Calculated properties

| crystal | space group | case | functional | remark | result |
|---|---|---|---|---|---|
| TiNbGe₂Si₂ | F222 | - | r2SCAN | - | E_f -0.42 eV per atom |
| Hf₃NbSe₇Te | P3m1 | - | TM | doubtful: it includes the strain energy of another functional's geometry | E_f -1.20 eV per atom |
| Co₄Pt₅Cu | P4/mmm | - | LDA | - | compression modulus 267 GPa |
| Fe₂AsI | R3m | pressurized to 1.5 GPa | r²SCAN+rVV10 | - | magnetic moment 1.30 Bohr magnetons per atom |
| SrPdIn₃Ga | Cm | - | PBEsol | - | cell volume per atom 22.8 Å³/atom |
| MgIn₂SnAs₄ | Aem2 | - | r2SCAN | - | E_f -0.40 eV per atom |
| Cs₃Tl₂GaO₆ | C2/m | - | HSE06 | doubtful | reciprocal of the direction-averaged inverse hole effective mass 1.467 mₑ |
| Ag₄In₃Sn₂Sb | P3m1 | - | LDA | - | average DOS within approximately ±0.2 eV of the Fermi level 0.389 states/eV per atom |
| Pt₅Cd | Cmmm | - | r2SCAN | doubtful: two programs disagree under PBEsol | unit cell dimension b 12.04 angstrom |
| HgGaSe2 | I4/mcm | at 2 GPa | PET-MAD-S 1.6 (machine-learned potential) | - | cell volume per atom 23.1 Å³/atom |
| TaTiVWS₈ | P2/m | - | PBEsol+DMFT | - | maximum PM-phase persistent d-shell moment 1.363 μ_B; instantaneous d-shell moment (maximum over sites) 2.157 μ_B; mass enhancement m*/m 1.907 |
| Si₅Se₆ | C2/m | - | r2SCAN | - | average Si-site bond length (6 nearest neighbors) 2.667 angstrom |
| Nb₂Ti₃V₄ | P3̄m1 | - | HISS | - | cell volume per atom 15.5 Å³/atom |
| C₄H₄O₂ | P2₁ | - | HISS | - | calculated band gap 5.71 eV |
| ilmenite-type ZnGeO3 | R-3 | -2.25% biaxial strain in the (11-20) plane | mBJ | - | calculated band gap 4.54 eV |
| PtSn₂Nb₂S₁₀ | P3̄m1 | - | PBEsol+DMFT | - | maximum PM-phase persistent d-shell moment 0.226 μ_B; instantaneous d-shell moment (maximum over sites) 1.685 μ_B; mass enhancement m*/m 1.171 |
| Ta3VO8 | I-42m | - | HSE06 | - | cell volume per atom 10.3 Å³/atom |
| MgNi₂Ga | Fm3̄m | in the unit cell of MgPd₂Ga | r²SCAN+SOC | doubtful | magnetic moment 0.16 Bohr magnetons per atom |
| Cs₂MoI₆ | P3̄m1 | in the unit cell of Cs₂UI₆ | PBEsol | - | average nearest-neighbor distance 3.022 angstrom; average Mo-site bond length (6 nearest neighbors) 2.754 angstrom |
| K₅PtAuO₂ | P4/mmm | - | GAM | - | E_f -0.68 eV per atom |
| Ir₃Al | I4/mcm | - | PET-MAD-S 1.6 (machine-learned potential) | - | cell volume per atom 14.0 Å³/atom |
| alpha-germanium telluride | - | - | HSE06 | - | calculated lowest direct bandgap 1.011 eV |
| Hg₂Cd₃S₄Se | I4̄m2 | - | MACE-MPA-0 (machine-learned potential) | - | cell volume per atom 27.4 Å³/atom |
| LuInO₃ | R3c | - | TASK | - | conduction-band effective mass 0.38 mₑ |
| ZrTaRu₂ | P4/mmm | uniaxial strain ∥ [100]: +2.4%, transverse dimensions constant | r2SCAN | - | average DOS within approximately ±0.2 eV of the Fermi level 0.873 states/eV per atom; average Fermi velocity 3.235 10⁵ m/s; strain energy per atom 11.17 meV/atom; uniaxial stress (+ tensile, − compressive) 8.263 GPa |
| CuS₂O₇ | P1̄ | pressurized to 3 GPa | LDA+U | - | largest local magnetic moment (spin contribution) 0.000 μ_B |
| Bi₂YS₄I | C2/m | - | HSE06 | - | calculated lowest direct bandgap 2.097 eV |
| AgAu₃Pb | C2/c | - | r2SCAN | doubtful: it relaxed to a cell whose proportions differ from the given one's by over 8%; without LO-TO splitting | top zone-centre optical mode 129 cm⁻¹ |
| Ag₃Mn₃VS₈ | R3̄m | +1.5% equibiaxial strain in (0001), other strain components zero | HSE06 | - | calculated band gap 0.00 eV |
| Pb2FeMoO6 | P4/mmm | - | vdW-DF | - | calculated band gap 0.00 eV |
| Pt₂Te | P6₃/mmc | - | MS0 | - | E_f -0.25 eV per atom |
| Ni₆Au₂SnPb₁₁ | Pm | - | PBEsol | - | average DOS within approximately ±0.4 eV of the Fermi level 0.490 states/eV per atom |